According to r2SCAN, Ga4In3CdZn4 in No. 107 has a ΔEf of 0.08 eV atom⁻¹.
At the TM level, a neutral Co antisite on the Mg site (Co_Mg) in CoRuTaMg in No. 216 (32-atom host supercell) shows an average DOS within approximately ±0.4 eV of the Fermi level of 0.313 states/eV per atom, an electron spin polarization in an energy window around EF of 9.73 %, a total spin moment ms of the cell of 3.241 μB and a maximum local spin moment of 1.923 μB.
At the r2SCAN level, Mo2As2P in No. 44 shows an average nearest-neighbor distance around As (CN = 4) of 2.506 angstrom.
According to r2SCAN+SOC, the (110) surface of Ta3Ag2 in I4/mmm (9.5 Å film) has an average DOS within approximately ±0.2 eV of the Fermi level of 0.611 states/eV per atom.
According to PBEsol, LaSc5Zn4 in P4/mmm has a volume per atom of 20.1 A^3/atom.
According to r2SCAN, the (10-10) face of GaIn2La3 in No. 164 (film 18.8 angstroms in thickness) has a work function φ of 3.01 eV.
At the HISS level, the (110) face of SnPb4S5 in No. 87 (film 13.1 angstroms in thickness) shows a VBM depth below vacuum of 4.89 eV.
According to r2SCAN, a neutral Ba antisite on the La site (Ba_La) in LaMg5Ba4 in No. 123 (40-atom host supercell) has a mean outward NN displacement Δr around the defect of 0.175 angstrom and a displacement d_max of the most displaced host atom of 0.175 angstrom.
According to MACE-MPA-0 (machine-learned potential), Cd3Zn3SeSTe4 in No. 8 has a K0 of 43 GPa.
At the r2SCAN level, Sc5GeTe5 in No. 12 shows a volume per atom of 26.6 A^3/atom.
According to r2SCAN, ordered Ag2Zn0.5Cd0.5AlTe4 in No. 5 has a volume per atom of 31.1 A^3/atom.
At the HISS level, the (101) surface of BaMn2Ge2 in I4/mmm (11.5 Å film) (remark: doubtful) shows a work function φ of 4.22 eV.
According to PBEsol, Al5PtIr4 in No. 123 has a ΔEf of -0.93 eV atom⁻¹.
According to LDA, Hg at the In position (Hg_In) in InLa3Mg2 in No. 12 (substitution level 1/4) (remark: doubtful: it includes the strain energy of another functional's geometry) has a substitutional energy of -0.05 eV.
At the GAM level, the (11-20) face of Sn4AgAuPd2 in No. 164 (film 10.4 angstroms in thickness) shows an average DOS within approximately ±0.2 eV of the Fermi level of 0.422 states/eV per atom.
At the PBEsol level, the (110) face of Pt3Co in No. 123 (film 5.8 angstroms in thickness) shows a specific surface energy of 2.42 J m-2.
At the r2SCANh level, a neutral Si vacancy in MgZn3Si2O8 in C2 (28-atom cell) (remark: doubtful) shows a theoretical max. energy gap near EF of 2.268 eV.
According to PBEsol, AuSrBa4 in No. 11 has a volume per atom of 49.7 A^3/atom.
At the HISS level, a slab model of the (110) surface of ordered Zr0.5Ti0.5Pd (film thickness ~13 Å, plane indexed on the ordered lattice, Pt replacing the outermost Pd atoms) shows a work function φ of 3.91 eV.
At the LDA level, HgCaO2 in No. 194 (remark: doubtful: it includes the strain energy of another functional's geometry) shows a ΔEf of -1.96 eV atom⁻¹.
At the MACE-MPA-0 (machine-learned potential) level, the (110) face of PtMoHf2Si2 in No. 26 (film 10.1 angstroms in thickness) shows a specific surface energy of 2.39 J m-2.
At the HSE06 level, Al2AgZr2 in No. 127 shows an average DOS within approximately ±0.4 eV of the Fermi level of 0.363 states/eV per atom.
At the HSE06 level, ordered Zn0.5Cd0.5SbTe2Cl in No. 12 shows a volume per atom of 31.1 A^3/atom.
At the r2SCAN level, a slab model of the (100) surface of Cu4Mg2Ca (film thickness ~13 Å, plane indexed on the ordered lattice, Ag replacing the outermost Cu atoms) shows an average DOS within approximately ±0.2 eV of the Fermi level of 0.404 states/eV per atom.